When rhombohedral SnGeSi₄ (space group #166) is calculated with r2SCAN, the magnetization M is 0.0 Bohr magnetons per atom.
When tetragonal WTaSi₄ (space group #129) is calculated with r2SCAN, the magnetization M is 0.0 Bohr magnetons per atom.